Relaxed structures from a DFT study of interstitial H in amorphous Sn-Zn oxide (Sn:Zn = 2:1)

They can include metastable forms and reference structures, such as a clean host or a free molecule. Learned potentials proposed many of the starting structures, and made any amorphous part.

A periodic cell (HO95Sn38Zn19, charge +1), relaxed in r2SCAN:
153
Lattice="12.4927 0 0 0 12.4927 0 0 0 12.4927" pbc="T T T"
O 4.02 5.812 0.036
O 1.633 10.427 0.018
O 0.339 1.008 0.119
O 11.526 3.573 0.074
Sn 4.167 3.797 0.07
O 8.205 7.149 0.136
Sn 3.833 9.84 0.117
O 9.318 1.747 0.183
O 2.906 2.057 0.244
O 8.441 4.17 0.214
O 10.809 9.226 0.252
Sn 0.958 2.884 0.397
O 5.876 2.997 0.444
O 10.53 6.102 0.406
O 5.279 8.292 0.404
Sn 7.768 11.626 0.43
O 0.761 7.39 0.451
O 1.573 4.757 0.926
Sn 2.591 6.906 0.982
O 8.131 9.712 1.099
Zn 12.224 10.328 1.127
Sn 9.82 7.789 1.316
Sn 9.857 3.348 1.429
O 11.068 11.951 1.387
O 3.097 8.679 1.85
O 5.131 10.416 1.862
O 2.395 12.395 1.862
O 3.808 3.51 2.195
O 8.25 12.32 2.194
Sn 3.556 1.485 2.334
Zn 5.097 8.51 2.38
O 10.859 1.982 2.532
O 1.295 2.461 2.478
O 11.387 7.726 2.611
O 8.187 2.9 2.652
O 5.446 0.713 2.776
O 9.898 4.853 2.791
O 8.597 7.727 2.89
O 0.479 10.265 2.902
Sn 2.043 4.379 3.002
O 2.761 6.231 2.968
Zn 8.271 9.662 3.107
Sn 10.18 12.396 3.137
Zn 7.337 1.276 3.187
O 0.059 4.467 3.548
Zn 2.133 9.199 3.457
O 10.052 10.373 3.471
Zn 11.26 6.003 3.612
Sn 5.196 11.333 3.599
Zn 1.391 11.961 3.563
Sn 12.25 2.427 3.936
O 5.396 7.603 3.942
Zn 7.203 7.015 3.997
Sn 11.6 9.16 4.049
O 11.986 0.299 4.173
O 3.005 0.844 4.153
Sn 8.645 4.113 4.185
O 6.792 10.169 4.224
O 3.55 10.323 4.307
O 8.885 0.666 4.502
O 6.981 5.159 4.565
Zn 4.004 6.601 4.664
O 2.672 3.767 4.838
O 0.919 8.546 4.831
O 11.058 7.43 5.182
O 10.761 2.744 5.354
O 7.727 2.864 5.49
O 9.8 5.18 5.486
O 5.27 11.936 5.508
O 0.883 1.92 5.6
O 8.06 7.969 5.554
O 1.493 11.467 5.609
Sn 3.006 1.915 5.833
O 5.035 2.305 5.787
O 11.496 10.239 5.784
Zn 0.414 6.938 5.875
Sn 6.024 4.032 6.001
O 4.501 5.271 6.072
O 2.552 6.826 6.052
O 0.484 5.007 6.196
Sn 6.99 9.552 6.162
Sn 3.526 10.989 6.232
Sn 0.027 0.162 6.306
Sn 9.148 1.558 6.314
Sn 9.559 6.979 6.485
Zn 6.03 0.828 6.558
Sn 2.505 4.8 6.634
Zn 0.754 9.708 6.617
Sn 11.202 4.178 6.768
O 8.434 10.771 6.755
O 10.579 0.22 6.882
O 5.102 9.762 6.946
O 3.368 0.319 7.121
O 2.542 9.614 7.382
Sn 10.334 10.474 7.369
O 7.668 0.875 7.484
O 2.836 3.024 7.576
O 9.512 3.208 7.614
O 10.911 5.924 7.718
O 8.229 6.095 7.787
O 0.558 7.806 7.832
Sn 2.576 7.633 7.914
O 10.122 8.449 7.872
O 6.37 3.875 7.951
O 12.302 11.075 8.014
O 0.695 1.077 8.062
O 7.047 8.679 8.064
H 0.178 2.418 8.173
O 12.234 3.354 8.345
O 2.369 5.647 8.485
Zn 8.019 11.76 8.548
Sn 8.186 4.207 8.82
Zn 2.833 1.003 8.871
O 4.16 7.729 9.03
Sn 5.364 9.383 9.006
O 6.281 11.257 9.123
Sn 11.589 7.153 9.16
O 9.795 11.097 9.182
Sn 8.008 7.479 9.324
Zn 5.408 2.891 9.441
Sn 12.449 12.422 9.524
O 4.6 1.134 9.72
Zn 2.408 4.211 9.734
O 7.318 2.79 10.049
O 9.818 6.972 10.139
O 9.784 4.152 10.236
O 7.542 5.624 10.232
O 1.81 0.098 10.309
Sn 11.683 3.556 10.302
O 11.96 8.802 10.277
O 11.275 1.454 10.369
O 12.268 5.609 10.371
O 6.215 7.97 10.421
O 4.218 10.274 10.418
O 4.119 3.895 10.554
O 8.483 9.113 10.624
Sn 5.324 12.061 10.729
O 1.125 3.266 10.854
Sn 10.292 9.973 10.886
Zn 4.484 7.094 11.005
O 11.819 11.398 11.142
Sn 9.111 5.655 11.541
Zn 0.974 8.777 11.542
O 2.926 8.157 11.694
O 9.324 11.659 11.703
O 6.806 0.607 11.866
O 6.38 10.637 11.871
Sn 7.498 2.503 11.971
Sn 7.078 8.732 12.13
Sn 10.842 0.474 12.165
O 4.001 11.926 12.311
Sn 2.044 12.418 12.317
Zn 12.351 5.841 12.352

A periodic cell (HO95Sn38Zn19, charge +1), relaxed in HSE06:
153
Lattice="12.4927 0 0 0 12.4927 0 0 0 12.4927" pbc="T T T"
O 4 5.797 0.036
O 1.64 10.434 0.019
O 0.346 1.007 0.107
O 11.524 3.573 0.089
Sn 4.162 3.787 0.078
O 8.203 7.167 0.123
Sn 3.814 9.832 0.12
O 9.327 1.751 0.181
O 2.9 2.058 0.245
O 8.46 4.165 0.208
O 10.794 9.237 0.251
Sn 0.954 2.878 0.4
O 5.886 3.022 0.418
O 10.511 6.122 0.404
O 0.769 7.363 0.443
O 5.282 8.312 0.377
Sn 7.801 11.638 0.425
O 1.573 4.735 0.934
Sn 2.585 6.888 0.982
O 8.133 9.725 1.091
Zn 12.192 10.345 1.15
Sn 9.806 7.805 1.309
Sn 9.853 3.344 1.437
O 11.063 11.984 1.387
O 3.083 8.654 1.842
O 5.091 10.401 1.872
O 2.388 12.411 1.855
O 3.8 3.481 2.188
O 8.262 12.32 2.189
Sn 3.556 1.472 2.335
Zn 5.081 8.491 2.36
O 1.271 2.463 2.474
O 10.847 1.998 2.555
O 11.358 7.744 2.612
O 8.183 2.911 2.655
O 5.431 0.687 2.775
O 9.896 4.837 2.801
O 2.762 6.199 2.948
O 8.577 7.744 2.868
O 0.468 10.264 2.914
Sn 2.036 4.36 2.996
Zn 8.279 9.681 3.109
Sn 10.188 12.408 3.144
Zn 7.34 1.275 3.165
Zn 2.123 9.2 3.454
O 10.067 10.388 3.471
O 0.066 4.464 3.563
Zn 11.254 6.006 3.6
Sn 5.189 11.311 3.598
Zn 1.374 11.976 3.567
Sn 12.247 2.436 3.943
O 5.39 7.579 3.916
Zn 7.2 7.013 3.997
O 2.996 0.864 4.146
Sn 11.595 9.154 4.057
O 11.98 0.313 4.173
Sn 8.637 4.116 4.188
O 6.786 10.165 4.243
O 3.539 10.331 4.312
O 8.898 0.682 4.495
O 6.981 5.149 4.577
Zn 4.013 6.562 4.647
O 2.664 3.771 4.83
O 0.905 8.535 4.827
O 11.05 7.416 5.176
O 10.781 2.744 5.38
O 7.74 2.87 5.492
O 9.787 5.17 5.498
O 5.24 11.951 5.482
O 0.889 1.912 5.584
O 8.06 7.956 5.564
O 1.478 11.476 5.618
Sn 3.009 1.921 5.824
O 5.04 2.313 5.784
O 11.486 10.208 5.794
Zn 0.404 6.939 5.903
Sn 6.029 4.028 6.01
O 4.501 5.248 6.067
O 2.558 6.813 6.055
O 0.483 5 6.217
Sn 7.004 9.537 6.172
Sn 3.527 10.993 6.225
Sn 0.029 0.181 6.311
Sn 9.166 1.567 6.306
Zn 6.056 0.83 6.506
Sn 9.563 6.975 6.489
Sn 2.503 4.796 6.628
Zn 0.763 9.721 6.604
Sn 11.197 4.185 6.777
O 8.446 10.741 6.762
O 10.584 0.215 6.857
O 5.133 9.806 6.957
O 3.345 0.315 7.104
O 2.561 9.599 7.346
O 7.688 0.861 7.446
Sn 10.345 10.467 7.374
O 2.836 3.025 7.541
O 9.507 3.218 7.615
O 10.923 5.936 7.709
O 8.25 6.1 7.804
O 6.389 3.875 7.95
Sn 2.586 7.626 7.901
O 0.576 7.797 7.861
O 10.136 8.444 7.861
O 12.295 11.088 8.016
O 0.669 1.082 8.062
O 7.041 8.659 8.064
H 0.154 2.431 8.186
O 12.208 3.354 8.36
O 2.397 5.645 8.474
Zn 8.022 11.759 8.532
Sn 8.193 4.215 8.824
Zn 2.866 0.956 8.878
O 4.151 7.761 9.025
Sn 5.377 9.388 9.005
Sn 11.58 7.157 9.161
O 9.8 11.082 9.176
O 6.307 11.239 9.158
Sn 8.009 7.48 9.331
Zn 5.417 2.885 9.463
Sn 12.45 12.43 9.521
O 4.628 1.103 9.728
Zn 2.405 4.233 9.752
O 7.329 2.807 10.059
O 9.811 6.967 10.132
O 9.786 4.163 10.24
O 7.551 5.63 10.231
O 1.804 0.097 10.31
Sn 11.675 3.564 10.312
O 11.942 8.794 10.287
O 11.286 1.46 10.378
O 12.249 5.615 10.365
O 6.228 7.983 10.417
O 4.251 10.265 10.431
O 4.103 3.865 10.571
O 8.497 9.11 10.627
Sn 5.344 12.044 10.749
O 1.105 3.292 10.87
Sn 10.297 9.979 10.881
Zn 4.494 7.126 11.023
O 11.813 11.409 11.128
Sn 9.104 5.664 11.543
Zn 0.968 8.774 11.556
O 2.924 8.159 11.706
O 9.343 11.667 11.7
O 6.822 0.615 11.88
O 6.406 10.657 11.891
Sn 7.509 2.509 11.971
Sn 7.084 8.754 12.122
Sn 10.851 0.482 12.157
O 3.992 11.906 12.302
Sn 2.047 12.417 12.316
Zn 12.331 5.832 12.351

A periodic cell (HO95Sn38Zn19, charge +1), relaxed in r2SCAN:
153
Lattice="12.4927 0 0 0 12.4927 0 0 0 12.4927" pbc="T T T"
Sn 4.124 3.78 0.038
O 4.027 5.796 0.014
O 0.32 0.998 0.133
O 11.538 3.614 0.078
O 8.195 7.139 0.148
Sn 3.797 9.805 0.112
O 1.6 10.397 0.059
O 9.32 1.756 0.186
O 2.889 2.032 0.246
O 8.429 4.168 0.229
O 10.785 9.232 0.258
Sn 0.939 2.877 0.376
O 5.851 3.017 0.42
O 10.535 6.106 0.37
O 0.739 7.327 0.43
O 5.26 8.273 0.382
Sn 7.75 11.62 0.454
O 1.645 4.722 0.903
Sn 2.573 6.865 0.964
O 8.104 9.707 1.105
Zn 12.189 10.337 1.143
Sn 9.836 7.769 1.313
Sn 9.872 3.362 1.424
O 11.049 11.963 1.39
O 3.078 8.644 1.839
O 5.123 10.385 1.843
O 2.397 12.385 1.897
O 3.818 3.494 2.194
O 8.238 12.322 2.214
Sn 3.558 1.482 2.349
Zn 5.085 8.482 2.359
O 10.856 1.991 2.54
O 1.288 2.456 2.477
O 11.405 7.734 2.61
O 8.197 2.906 2.66
O 5.45 0.702 2.762
O 9.902 4.867 2.787
O 8.622 7.716 2.895
O 0.471 10.276 2.911
Sn 2.053 4.362 2.982
O 2.764 6.218 2.972
Zn 8.291 9.651 3.101
Sn 10.183 12.414 3.146
Zn 7.342 1.288 3.205
Zn 2.122 9.205 3.439
O 0.072 4.477 3.539
O 10.055 10.386 3.46
Zn 11.267 6.008 3.619
Sn 5.22 11.314 3.566
Zn 1.376 11.976 3.584
Sn 12.246 2.449 3.941
O 5.397 7.59 3.925
Zn 7.209 7.017 3.984
Sn 11.592 9.172 4.052
O 11.997 0.328 4.194
O 3.015 0.867 4.178
Sn 8.66 4.116 4.194
O 6.793 10.13 4.198
O 3.549 10.333 4.281
O 8.896 0.673 4.519
O 6.99 5.167 4.581
Zn 4.018 6.585 4.652
O 2.685 3.788 4.835
O 0.926 8.577 4.855
O 11.039 7.457 5.173
O 10.769 2.763 5.365
O 7.724 2.868 5.49
O 9.817 5.179 5.487
O 5.329 11.907 5.475
O 0.901 1.972 5.619
O 8.045 7.968 5.553
O 1.508 11.515 5.621
O 5.026 2.335 5.786
O 11.471 10.259 5.775
Sn 3.006 1.949 5.852
Zn 0.374 6.996 5.897
Sn 6.032 4.048 6.016
O 4.495 5.292 6.095
O 2.581 6.869 6.119
Sn 6.984 9.562 6.15
O 0.496 5.079 6.174
Sn 3.553 11.018 6.189
Sn 0.049 0.235 6.337
Sn 9.148 1.571 6.331
Sn 9.541 6.973 6.472
Zn 5.988 0.833 6.564
Sn 2.474 4.853 6.584
Zn 0.737 9.799 6.605
O 8.425 10.783 6.74
Sn 11.235 4.168 6.821
O 10.605 0.256 6.923
O 5.085 9.747 6.932
O 3.521 0.352 7.096
O 2.528 9.722 7.403
Sn 10.321 10.489 7.378
O 7.644 0.879 7.475
O 2.866 3.148 7.585
O 9.495 3.208 7.625
O 10.921 5.981 7.673
O 8.218 6.083 7.788
O 0.564 7.831 7.851
Sn 2.562 7.773 7.912
O 10.102 8.458 7.872
O 6.364 3.857 7.966
O 0.923 0.867 8.066
O 7.039 8.678 8.055
O 12.24 11.007 8.061
O 12.282 3.421 8.308
Zn 7.991 11.772 8.54
O 2.214 5.637 8.621
Sn 8.182 4.192 8.834
Zn 2.844 0.687 8.886
H 1.287 5.63 8.961
O 4.15 7.698 8.999
Sn 5.366 9.378 8.999
Sn 11.517 7.219 9.138
O 6.26 11.252 9.121
O 9.735 11.097 9.186
Sn 7.98 7.464 9.32
Zn 5.439 2.821 9.452
Zn 2.473 3.672 9.518
Sn 12.448 12.413 9.518
O 4.57 1.08 9.73
O 7.334 2.755 10.06
O 9.783 6.958 10.137
Sn 11.697 3.533 10.162
O 9.792 4.157 10.245
O 7.519 5.606 10.237
O 11.274 1.436 10.347
O 12.33 5.665 10.252
O 11.918 8.82 10.292
O 6.193 7.957 10.409
O 4.204 10.249 10.405
O 1.794 12.487 10.375
O 4.109 3.821 10.513
O 8.461 9.098 10.627
O 1.103 3.249 10.839
Sn 5.319 12.03 10.756
Sn 10.256 9.994 10.891
Zn 4.47 7.079 11.007
O 11.788 11.399 11.145
Sn 9.089 5.643 11.544
Zn 0.922 8.759 11.571
O 2.897 8.138 11.679
O 9.296 11.667 11.717
O 6.778 0.603 11.903
O 6.381 10.625 11.866
Sn 7.488 2.498 11.993
Sn 7.068 8.72 12.131
Sn 10.829 0.477 12.154
Zn 12.333 5.807 12.243
O 3.978 11.88 12.322
Sn 2.021 12.39 12.369

A periodic cell (HO95Sn38Zn19, charge +1), relaxed in HSE06:
153
Lattice="12.4927 0 0 0 12.4927 0 0 0 12.4927" pbc="T T T"
Sn 4.108 3.773 0.049
O 4.027 5.787 0.017
O 0.325 0.995 0.12
O 11.547 3.631 0.121
O 8.188 7.159 0.135
Sn 3.778 9.796 0.12
O 1.6 10.399 0.065
O 9.332 1.766 0.181
O 2.883 2.025 0.248
O 8.447 4.164 0.226
O 10.772 9.243 0.257
Sn 0.936 2.867 0.376
O 5.854 3.046 0.386
O 10.509 6.13 0.37
O 0.754 7.276 0.417
O 5.263 8.294 0.359
Sn 7.779 11.634 0.448
O 1.699 4.677 0.899
Sn 2.577 6.84 0.961
O 8.103 9.723 1.099
Zn 12.162 10.355 1.164
Sn 9.816 7.79 1.306
Sn 9.872 3.36 1.434
O 11.045 11.995 1.391
O 3.062 8.616 1.833
O 5.08 10.369 1.859
O 2.389 12.395 1.893
O 3.823 3.454 2.196
O 8.253 12.324 2.208
Zn 5.069 8.461 2.34
Sn 3.562 1.461 2.351
O 1.267 2.453 2.473
O 10.844 2.005 2.564
O 11.377 7.753 2.605
O 8.194 2.918 2.663
O 5.438 0.672 2.763
O 9.901 4.851 2.803
O 2.774 6.179 2.95
O 8.601 7.738 2.873
O 0.459 10.274 2.925
Sn 2.06 4.333 2.972
Zn 8.296 9.676 3.104
Zn 7.347 1.286 3.184
Sn 10.193 12.427 3.153
Zn 2.111 9.206 3.438
O 0.089 4.475 3.539
O 10.069 10.403 3.46
Zn 11.272 6.011 3.594
Sn 5.212 11.292 3.569
Zn 1.357 11.991 3.589
Sn 12.246 2.459 3.944
O 5.395 7.569 3.901
Zn 7.209 7.015 3.987
Sn 11.585 9.166 4.059
O 11.993 0.346 4.195
O 3.007 0.888 4.175
Sn 8.651 4.118 4.199
O 6.788 10.132 4.223
O 3.538 10.341 4.291
O 8.912 0.688 4.515
O 6.988 5.157 4.593
Zn 4.032 6.542 4.629
O 2.68 3.787 4.83
O 0.91 8.567 4.854
O 11.027 7.44 5.16
O 10.788 2.768 5.383
O 7.733 2.871 5.494
O 9.796 5.168 5.505
O 5.295 11.93 5.452
O 0.909 1.972 5.608
O 8.046 7.956 5.565
O 1.49 11.53 5.63
Sn 3.012 1.955 5.849
O 5.029 2.344 5.798
O 11.455 10.224 5.785
Zn 0.356 7 5.925
Sn 6.037 4.045 6.029
O 4.493 5.268 6.087
O 2.588 6.856 6.12
O 0.492 5.076 6.181
Sn 6.998 9.547 6.163
Sn 3.553 11.03 6.184
Sn 0.058 0.264 6.346
Sn 9.171 1.582 6.324
Zn 6.03 0.839 6.508
Sn 9.545 6.969 6.476
Sn 2.467 4.85 6.57
Zn 0.741 9.819 6.59
Sn 11.227 4.179 6.822
O 8.438 10.753 6.751
O 10.618 0.26 6.902
O 5.115 9.794 6.944
O 3.482 0.351 7.084
O 7.673 0.867 7.44
O 2.543 9.711 7.364
Sn 10.333 10.481 7.385
O 2.853 3.155 7.566
O 9.49 3.218 7.626
O 10.936 5.995 7.661
O 8.241 6.089 7.806
O 0.583 7.822 7.879
Sn 2.573 7.774 7.889
O 10.117 8.454 7.864
O 6.381 3.861 7.967
O 0.909 0.873 8.079
O 7.033 8.657 8.056
O 12.236 11.018 8.065
O 12.255 3.425 8.305
Zn 7.997 11.771 8.529
O 2.214 5.634 8.606
Sn 8.188 4.198 8.839
Zn 2.858 0.662 8.895
H 1.288 5.648 8.924
O 4.14 7.729 8.99
Sn 5.378 9.383 8.999
Sn 11.509 7.221 9.139
O 9.742 11.082 9.183
O 6.289 11.234 9.158
Sn 7.98 7.462 9.328
Zn 5.441 2.817 9.481
Zn 2.457 3.707 9.522
Sn 12.452 12.415 9.522
O 4.591 1.048 9.738
O 7.341 2.773 10.072
O 9.775 6.952 10.13
Sn 11.688 3.538 10.151
O 7.527 5.61 10.235
O 12.306 5.665 10.242
O 9.794 4.165 10.253
O 11.901 8.808 10.304
O 11.285 1.439 10.353
O 6.204 7.969 10.406
O 4.233 10.241 10.413
O 1.788 12.481 10.382
O 4.085 3.792 10.532
O 8.474 9.094 10.63
O 1.074 3.263 10.846
Sn 5.332 12.015 10.773
Sn 10.26 9.997 10.887
Zn 4.48 7.104 11.022
O 11.78 11.407 11.134
Sn 9.079 5.651 11.548
Zn 0.916 8.745 11.589
O 2.895 8.14 11.692
O 9.311 11.674 11.714
O 6.791 0.613 11.918
O 6.402 10.646 11.887
Sn 7.494 2.506 11.995
Sn 10.835 0.483 12.147
Sn 7.071 8.742 12.123
Zn 12.298 5.789 12.236
O 3.967 11.854 12.316
Sn 2.022 12.386 12.369

A periodic cell (HO95Sn38Zn19, charge -1), relaxed in r2SCAN:
153
Lattice="12.4927 0 0 0 12.4927 0 0 0 12.4927" pbc="T T T"
O 11.471 3.504 0.136
O 3.959 5.975 0.133
O 8.226 7.108 0.136
O 1.335 10.474 0.098
O 0.271 0.97 0.179
O 9.219 1.724 0.198
Sn 4.003 3.911 0.183
O 8.423 4.179 0.235
O 2.866 1.977 0.304
O 10.769 9.193 0.256
Sn 0.895 2.845 0.438
O 5.766 3.095 0.402
O 10.594 6.138 0.358
Sn 4.137 9.908 0.401
Sn 7.652 11.623 0.401
O 5.423 8.194 0.628
O 1.899 4.547 0.948
O 8.096 9.742 1.053
Zn 12.162 10.364 1.126
Sn 2.423 6.833 1.205
Sn 9.787 7.778 1.319
Sn 9.843 3.319 1.426
O 10.966 11.942 1.368
O 3.14 8.656 1.888
O 2.452 12.268 1.887
O 5.25 10.383 2.024
H 0.903 6.878 2.057
O 8.194 12.278 2.187
Sn 3.56 1.409 2.315
O 3.897 3.394 2.308
O 1.295 2.384 2.524
Zn 5.145 8.363 2.527
O 10.816 1.963 2.576
O 11.36 7.717 2.576
O 8.169 2.9 2.663
O 5.465 0.673 2.779
O 9.906 4.85 2.78
O 8.522 7.759 2.856
O 0.452 10.258 2.923
Sn 2.148 4.281 3.073
O 3.074 6.038 3.099
Zn 8.249 9.71 3.062
Sn 10.162 12.383 3.142
Zn 7.346 1.259 3.2
O 0.119 4.436 3.501
Zn 2.146 9.236 3.479
O 10.046 10.353 3.456
Zn 11.328 5.963 3.576
Zn 1.395 11.942 3.598
Sn 5.234 11.364 3.717
Sn 12.247 2.402 3.95
Sn 11.598 9.134 4.04
Zn 7.228 7.006 4.052
O 11.975 0.276 4.181
O 3.046 0.796 4.164
Sn 8.661 4.107 4.193
O 5.45 7.703 4.206
O 6.849 10.209 4.261
O 3.574 10.345 4.349
O 8.872 0.647 4.512
O 6.981 5.145 4.564
Zn 4.07 6.543 4.754
O 0.926 8.505 4.802
O 2.711 3.717 4.909
O 11.065 7.385 5.137
O 10.768 2.732 5.375
O 7.737 2.858 5.492
O 9.803 5.138 5.5
O 0.904 1.894 5.586
O 8.115 7.966 5.562
O 1.496 11.45 5.624
O 5.334 11.923 5.604
Sn 3.032 1.881 5.847
O 5.069 2.28 5.762
O 11.48 10.191 5.769
Zn 0.432 6.903 5.855
Sn 6.03 4.008 6.015
O 2.553 6.773 6.083
O 0.495 4.977 6.163
O 4.518 5.242 6.165
Sn 7.007 9.525 6.168
Sn 0.055 0.171 6.335
Sn 9.163 1.559 6.322
Sn 3.541 10.971 6.298
Sn 9.575 6.936 6.477
Zn 0.735 9.693 6.607
Zn 6.008 0.853 6.662
Sn 2.488 4.751 6.693
Sn 11.245 4.129 6.848
O 8.445 10.751 6.769
O 10.594 0.212 6.892
O 5.122 9.723 6.912
O 3.444 0.313 7.122
O 2.528 9.55 7.306
Sn 10.345 10.451 7.369
O 7.691 0.882 7.507
O 2.899 2.989 7.576
O 9.472 3.194 7.631
O 10.923 5.946 7.67
O 8.224 6.075 7.797
O 0.554 7.808 7.801
Sn 2.572 7.613 7.919
O 10.127 8.432 7.854
O 0.849 0.894 8.049
O 6.346 3.865 7.973
O 12.267 11.003 8.03
O 7.008 8.639 8.063
O 12.226 3.357 8.351
O 2.342 5.644 8.516
Zn 8.098 11.801 8.567
Sn 8.154 4.185 8.839
Zn 2.778 0.962 8.869
Sn 5.329 9.436 8.979
Sn 11.559 7.203 9.104
O 4.131 7.75 9.059
O 9.81 11.068 9.183
Sn 7.958 7.462 9.335
O 6.523 11.178 9.323
Zn 5.295 3.031 9.524
Sn 12.426 12.429 9.508
O 4.023 10.785 9.585
O 4.569 1.239 9.664
Zn 2.27 4.331 9.868
O 7.234 2.818 10.094
O 9.791 6.966 10.12
Sn 11.664 3.536 10.205
O 7.514 5.631 10.25
O 12.188 5.608 10.243
O 9.738 4.115 10.258
O 11.955 8.807 10.28
O 1.747 0.125 10.377
O 11.228 1.444 10.361
O 6.148 8.018 10.451
O 8.458 9.093 10.643
Sn 5.223 12.092 10.579
O 3.994 3.99 10.658
O 1.051 3.292 10.929
Sn 10.278 9.96 10.888
Zn 4.361 7.221 11.117
O 11.732 11.423 11.114
Zn 1.285 9.008 11.332
Sn 9.123 5.628 11.528
O 3.309 8.845 11.47
O 9.23 11.646 11.688
O 6.677 0.596 11.886
O 6.118 10.547 11.936
Sn 7.398 2.521 12.015
O 1.372 7.186 11.999
Sn 10.768 0.474 12.143
Zn 12.275 6.276 12.061
Sn 7.076 8.685 12.139
O 3.931 11.84 12.206
Sn 1.976 12.359 12.355

A periodic cell (HO95Sn38Zn19, charge -1), relaxed in HSE06:
153
Lattice="12.4927 0 0 0 12.4927 0 0 0 12.4927" pbc="T T T"
O 3.943 5.957 0.137
O 8.228 7.128 0.127
O 1.304 10.491 0.102
O 0.274 0.97 0.166
O 9.223 1.732 0.197
O 11.473 3.502 0.169
Sn 3.996 3.898 0.189
O 8.441 4.179 0.232
O 2.858 1.966 0.311
O 10.582 6.157 0.35
O 10.74 9.212 0.26
Sn 0.89 2.836 0.437
O 5.774 3.121 0.384
Sn 4.144 9.899 0.394
Sn 7.671 11.637 0.398
O 5.426 8.197 0.588
O 1.904 4.521 0.948
O 8.078 9.761 1.047
Zn 12.139 10.382 1.142
Sn 2.414 6.808 1.207
Sn 9.784 7.786 1.314
Sn 9.843 3.317 1.436
O 10.959 11.977 1.373
O 3.128 8.631 1.869
O 2.444 12.277 1.89
O 5.221 10.35 2.029
H 0.901 6.836 2.063
O 8.198 12.277 2.185
Sn 3.554 1.395 2.321
O 3.887 3.367 2.297
O 1.272 2.387 2.519
Zn 5.12 8.328 2.493
O 10.803 1.978 2.605
O 11.342 7.73 2.581
O 8.167 2.908 2.668
O 5.446 0.641 2.776
O 9.902 4.836 2.794
O 8.515 7.777 2.835
O 0.44 10.257 2.936
Sn 2.141 4.26 3.066
O 3.07 6.006 3.083
Zn 8.26 9.729 3.061
Zn 7.347 1.258 3.182
Sn 10.17 12.396 3.153
O 0.128 4.429 3.519
Zn 2.133 9.233 3.466
O 10.06 10.371 3.461
Zn 11.323 5.961 3.569
Zn 1.374 11.957 3.608
Sn 5.232 11.335 3.708
Sn 12.246 2.409 3.959
Zn 7.234 7.002 4.047
Sn 11.595 9.13 4.049
O 11.971 0.291 4.185
O 3.026 0.826 4.164
Sn 8.657 4.105 4.2
O 5.447 7.667 4.163
O 6.845 10.201 4.277
O 3.562 10.354 4.343
O 8.887 0.66 4.511
O 6.987 5.135 4.578
Zn 4.077 6.507 4.734
O 0.914 8.499 4.799
O 2.701 3.719 4.901
O 11.057 7.376 5.133
O 10.782 2.74 5.395
O 7.748 2.86 5.498
O 9.791 5.133 5.512
O 0.905 1.892 5.583
O 8.113 7.951 5.572
O 1.48 11.458 5.635
O 5.299 11.947 5.567
Sn 3.035 1.892 5.848
O 5.073 2.293 5.765
O 11.474 10.163 5.781
Zn 0.424 6.911 5.881
Sn 6.039 4.008 6.027
O 2.562 6.767 6.083
O 0.494 4.979 6.181
O 4.522 5.224 6.155
Sn 7.03 9.514 6.175
Sn 9.186 1.57 6.318
Sn 3.544 10.976 6.28
Sn 0.066 0.192 6.351
Sn 9.58 6.933 6.48
Zn 6.051 0.854 6.594
Zn 0.748 9.706 6.602
Sn 2.487 4.756 6.681
O 8.464 10.726 6.772
O 10.609 0.219 6.877
Sn 11.242 4.141 6.853
O 5.16 9.773 6.911
O 3.417 0.304 7.101
O 2.555 9.539 7.27
Sn 10.36 10.447 7.377
O 7.715 0.866 7.471
O 2.897 3.005 7.548
O 9.466 3.207 7.633
O 10.936 5.96 7.66
O 8.243 6.081 7.813
O 0.575 7.811 7.829
O 10.142 8.43 7.843
Sn 2.585 7.607 7.906
O 6.365 3.868 7.974
O 12.262 11.021 8.038
O 0.849 0.893 8.066
O 7.008 8.629 8.063
O 12.196 3.36 8.356
O 2.369 5.643 8.504
Zn 8.094 11.792 8.553
Sn 8.161 4.196 8.845
Zn 2.81 0.857 8.885
O 4.13 7.781 9.045
Sn 5.338 9.445 8.967
Sn 11.546 7.215 9.1
O 9.807 11.052 9.178
Sn 7.955 7.463 9.339
O 6.541 11.163 9.352
Zn 5.304 3.013 9.543
Sn 12.425 12.44 9.516
O 4.049 10.794 9.584
O 4.59 1.209 9.679
Zn 2.28 4.313 9.852
O 7.246 2.838 10.108
O 9.779 6.963 10.109
Sn 11.656 3.547 10.203
O 7.52 5.639 10.249
O 12.168 5.62 10.23
O 9.741 4.13 10.264
O 11.926 8.805 10.286
O 1.737 0.101 10.391
O 11.237 1.454 10.372
O 6.156 8.039 10.444
O 8.469 9.089 10.645
Sn 5.242 12.076 10.598
O 3.981 3.954 10.675
O 1.026 3.321 10.941
Sn 10.275 9.968 10.887
Zn 4.377 7.246 11.144
O 11.712 11.438 11.101
Zn 1.278 9.011 11.358
Sn 9.117 5.639 11.53
O 3.304 8.86 11.47
O 9.237 11.656 11.69
O 6.689 0.606 11.9
Sn 7.405 2.532 12.021
Zn 12.271 6.267 12.047
O 1.362 7.192 12.024
O 6.125 10.566 11.952
Sn 10.769 0.483 12.14
Sn 7.086 8.705 12.128
O 3.92 11.817 12.204
Sn 1.974 12.355 12.366
